First-principles data

At the BLYP level, beta1-Cu3Al [Fm-3m] (+0.75% uniaxial strain along [111]) shows a cell volume per atom of 13.1 Å³ per atom.

At the GGA-PBEsol level, BeZn₃Se₂Te₂ [#25] (at 1.5 gigapascals) shows a cell volume per atom of 23.0 Å³ per atom.

At the r²SCAN level, RbNa₄AuP₂ [#166] shows a conduction-band effective mass of 0.54 m_e.

At the BEEF-vdW level, Sr₂In₃Sn [#8] shows a cell volume per atom of 31.9 Å³ per atom.